r2SCAN+U+rVV10 run on VO[BO2F(OH)] (space group P212121), (100) surface finished: surface energy = 0.2 J/m²
DFT (r2SCAN) run on Ni₁₅OsIr₂Zn₂ (space group R3̄m), (0001) slab finished: surface energy = 2.0 J/m²
DFT (r2SCAN) run on ScH₂I (space group P3̄m1), (0001) slab finished: surface energy = 0.0 J/m²
DFT (r2SCAN) run on Sc₇Ga(AsO₄)₈ (space group P4̄m2), (114) slab finished: surface energy = 1.5 J/m²
DFT (r2SCAN) run on NaTlCu₁₂Al₁₆Th₂O₄₈ (space group Fm3̄), (111) slab finished: surface energy = 1.6 J/m²
DFT (r2SCAN) run on Ba₉Sn₄O₁₇ (space group I4̄), (320) slab finished: surface energy = 1.0 J/m²
DFT (r2SCAN) run on Sr₁₂PbBi₅PtSc₅O₃₆ (space group P1), (010) slab (remark: may be polar) finished: surface energy = 1.2 J/m²
DFT (r2SCAN) run on Hf₂ZrO (space group Cc), (001) slab finished: surface energy = 2.0 J/m²
DFT (r2SCAN) run on TlCuZn14S16 (space group P-4m2), (001) surface finished: surface energy = 0.8 J/m²
r2SCAN+U+rVV10 run on CuMg(OH)₄ (space group P1̄), (001) slab finished: surface energy = 0.3 J/m²
DFT (r2SCAN) run on ThCr2Si2-type ScCo₂Si₂, (001) slab, non-spin-polarized finished: surface energy = 1.9 J/m²
DFT (r2SCAN) run on ScMo₂N₃ (space group R32), (112̄0) slab finished: surface energy = 2.6 J/m²